Simulation summary

* HfN$_{4}$TaW$_{2}$ in Pmm2, #25, ordered Pmm2 structure with 67% unlike-atom pairs: WC (remark: doubtful: it includes the strain energy of another functional's geometry) energy relative to the Pmm2 order with 44% unlike pairs -21.97 meV/atom